DFT results

Crystal; Space group; System; Method; Remark; Result
Hg2SnSTe2; P-3m1; -; DFT-PBEsol; -; D(E) averaged from about 0.2 eV below to about 0.2 eV above EF 0.285 states/eV per atom
PbPd2Sc2; P4/mbm; +3% biaxial strain in the (110) plane; hybrid DFT (HSE06); -; "D(E) averaged from about 0.2 eV below to about 0.2 eV above EF 0.446 states/eV per atom; average in-plane stress (tensile positive) 3.584 GPa"
Ni3Sn; P63/mmc; at 4 GPa; OFR2; -; D(E) averaged from about 0.2 eV below to about 0.2 eV above EF 0.582 states/eV per atom
Al4CoRu3; I4/mmm; +1.5% biaxial strain in the (110) plane; DFT-PBEsol; -; "D(E) averaged from about 0.2 eV below to about 0.2 eV above EF 0.683 states/eV per atom; energy relative to the unstrained structure 6.201 meV/atom; average in-plane stress (tensile positive) 5.229 GPa"
W4ZrHf; F-43m; on the lattice of HfZrCo4; HSE12s+SOC; -; D(E) averaged from about 0.2 eV below to about 0.2 eV above EF 0.321 states/eV per atom
PdPtSi2; P4mm; +0.5% uniaxial strain along [100]; hybrid DFT (HSE06); -; "D(E) averaged from about 0.2 eV below to about 0.2 eV above EF 0.131 states/eV per atom; energy relative to the unstrained structure 0.022 meV/atom; uniaxial stress σ (positive in tension) 0.215 GPa"
Ta2Si (ditantalum silicide); I4/mcm; +1.6% uniaxial strain along [110]; hybrid DFT (HSE06); -; D(E) averaged from about 0.2 eV below to about 0.2 eV above EF 0.387 states/eV per atom
ReVS4; R3m; -; OFR2; -; D(E) averaged from about 0.2 eV below to about 0.2 eV above EF 0.871 states/eV per atom
Pb2CGe; R3m; -; WC; -; "D(E) averaged from about 0.2 eV below to about 0.2 eV above EF 0.241 states/eV per atom; average electron speed at the Fermi level 5.681 10⁵ m/s"
Ba4Zn3Al; Pmm2; -; DFT-PBEsol; -; D(E) averaged from about 0.2 eV below to about 0.2 eV above EF 0.782 states/eV per atom
V3TaHf2C4; P-3m1; on the lattice of Ti2TaV3C4; DFT-PBEsol; -; "D(E) averaged from about 0.2 eV below to about 0.2 eV above EF 0.495 states/eV per atom; spin polarization near the Fermi level 12.09 %; maximum local spin moment 0.543 Bohr magnetons"
PbPd2; P63/mmc; -; AM05; -; D(E) averaged from about 0.2 eV below to about 0.2 eV above EF 0.482 states/eV per atom
WSnS4; Cm; on the lattice of WSnSe4; DFT (r2SCAN); -; D(E) averaged from about 0.2 eV below to about 0.2 eV above EF 0.291 states/eV per atom
FeNaP; P4/nmm; at 4.5 GPa; DFT-PBEsol; -; D(E) averaged from about 0.2 eV below to about 0.2 eV above EF 0.434 states/eV per atom
Mg2Ti4CN; P-3m1; -3% uniaxial strain along [0001]; hybrid DFT (HSE06); -; D(E) averaged from about 0.2 eV below to about 0.2 eV above EF 0.405 states/eV per atom
Zr3Ir2Cu; Cmmm; -4.5% uniaxial strain along [001], other dimensions held; MGGAC; -; D(E) averaged from about 0.2 eV below to about 0.2 eV above EF 0.623 states/eV per atom
Pb6AgBa; P4/mmm; -; DFT (r2SCAN); -; D(E) averaged from about 0.2 eV below to about 0.2 eV above EF 0.362 states/eV per atom
WPt4Cu3; I4/mmm; -; DFT-PBEsol; -; D(E) averaged from about 0.2 eV below to about 0.2 eV above EF 0.529 states/eV per atom
AuMo2; I4/mmm; at 15 GPa; DFT (r2SCAN); -; "D(E) averaged from about 0.2 eV below to about 0.2 eV above EF 0.639 states/eV per atom; average electron speed at the Fermi level 6.038 10⁵ m/s"
GaIr3La2Si4; P-4m2; at 3 GPa; DFT-PBEsol; -; D(E) averaged from about 0.2 eV below to about 0.2 eV above EF 0.638 states/eV per atom
CoFe2LaC; P4/mmm; -; r²SCAN+SOC; -; "D(E) averaged from about 0.2 eV below to about 0.2 eV above EF 0.704 states/eV per atom; maximum local spin moment 2.627 Bohr magnetons; max. abs. orbital moment on a single atom 0.085 Bohr magnetons"
AuRuMn2Sb2; P-4m2; +2% uniaxial strain along [110]; DFT (r2SCAN); -; "D(E) averaged from about 0.2 eV below to about 0.2 eV above EF 0.527 states/eV per atom; spin polarization near the Fermi level 17.33 %; maximum local spin moment 4.062 Bohr magnetons; energy relative to the unstrained structure 1.464 meV/atom; uniaxial stress σ (positive in tension) 1.198 GPa"
Fe3Pt2Mn3; R-3m; at 1.5 GPa; hybrid DFT (HSE06); "not the ground state; doubtful: the run may have ended in a false, metastable or unconverged electronic or spin state"; "D(E) averaged from about 0.2 eV below to about 0.2 eV above EF 0.211 states/eV per atom; spin polarization near the Fermi level 28.78 %; maximum local spin moment 3.911 Bohr magnetons"
Cu4Ag3Al; Pmm2; on the lattice of NiAg3Cu4; DFT-PBEsol; -; D(E) averaged from about 0.2 eV below to about 0.2 eV above EF 0.274 states/eV per atom
MnFe6; C2/m; +1% uniaxial strain along [010]; N12; not the ground state; "D(E) averaged from about 0.2 eV below to about 0.2 eV above EF 1.664 states/eV per atom; spin polarization near the Fermi level -5.31 %; maximum local spin moment 0.766 Bohr magnetons"
Al2CuCo; I4/mmm; +1% uniaxial strain along [110]; DFT (r2SCAN); -; "D(E) averaged from about 0.2 eV below to about 0.2 eV above EF 0.467 states/eV per atom; energy relative to the unstrained structure 0.482 meV/atom; uniaxial stress σ (positive in tension) 1.238 GPa"
infinite-layer NiNdO2; -; -; LDA (VWN); -; "D(E) averaged from about 0.2 eV below to about 0.2 eV above EF 2.619 states/eV per atom; average electron speed at the Fermi level 0.669 10⁵ m/s; spin polarization near the Fermi level 90.74 %; maximum local spin moment 3.076 Bohr magnetons"
Sr4Au3Sb; I4/mmm; +1% biaxial strain in the (001) plane; r²SCAN+SOC; -; "D(E) averaged from about 0.2 eV below to about 0.2 eV above EF 0.469 states/eV per atom; energy relative to the unstrained structure 1.407 meV/atom; average in-plane stress (tensile positive) 0.799 GPa"
Y4SeTe5; C2/m; -1.2% biaxial strain in the (010) plane; DFT-PBEsol; -; "D(E) averaged from about 0.2 eV below to about 0.2 eV above EF 0.180 states/eV per atom; energy relative to the unstrained structure 2.068 meV/atom; average in-plane stress (tensile positive) -0.859 GPa"
YCaSe2; R-3m; +4.5% biaxial strain in the (0001) plane; DFT (LDA); -; "D(E) averaged from about 0.2 eV below to about 0.2 eV above EF 0.411 states/eV per atom; average electron speed at the Fermi level 5.817 10⁵ m/s; energy relative to the unstrained structure 30.71 meV/atom; average in-plane stress (tensile positive) 4.547 GPa"
A15 niobium stannide; -; -; LAK; -; D(E) averaged from about 0.2 eV below to about 0.2 eV above EF 1.375 states/eV per atom
AlGaInP3; I4mm; -; vdW-DF-cx; -; D(E) averaged from about 0.2 eV below to about 0.2 eV above EF 0.303 states/eV per atom